compound & case & functional & remark & result \\
\hline
amorphous LaAlO3 & one Ne atom, at one cell's bottleneck, in a ring of 1 Al, 3 La and 4 O atoms, centred 1.68 Å from the nearest atom of the undisturbed glass, closest contact Ne to O 2.40 Å & rev-vdW-DF2 on r2SCAN+rVV10 geometries & not checked against measurements; a learned potential made the glass; bonds of the glass change; a structure isn't fully relaxed; a lower site may be missing & diffusion barrier (highest point on the lowest-barrier path through the glass, relative to the lowest-energy site) 1.22 eV \\
amorphous-phase Nb$_{2}$O$_{5}$ & one N2 molecule, at one cell's bottleneck, in a ring of 7 Nb and 7 O atoms, centred 2 Å from the nearest atom of the undisturbed glass, closest contact N to O 2.38 Å & r2SCAN+rVV10 & not checked against measurements; a learned potential made the glass; bonds of the glass change; a lower path may be missing; the energy may include a settling of the glass & diffusion barrier (highest point on the lowest-barrier path through the glass, relative to the lowest-energy site) 2.74 eV \\
amorphous-phase GeSe$_{2}$ & one Kr atom & r2SCAN on r2SCAN+rVV10 geometries & not checked against measurements; a learned potential made the glass; in some cells counted from a lower form of the glass, or one of the path's saddles is unconfirmed, so the barrier may be too low & median migration energy E$_{m}$ of 5 model cells (deepest site to the peak of the lowest-barrier path across the glass) 1.09 eV \\
amorphous-phase Hf$_{2}$Si$_{2}$O$_{5}$N$_{2}$ & one Ar atom & rev-vdW-DF2 on r2SCAN+rVV10 geometries & not checked against measurements; a learned potential made the glass; in some cells what the saddle joins is unconfirmed, or the top is approximate, as no saddle converged, or the energy may include a settling of the glass & median migration energy E$_{m}$ of 5 model cells (deepest site to the peak of the lowest-barrier path across the glass) 3.06 eV \\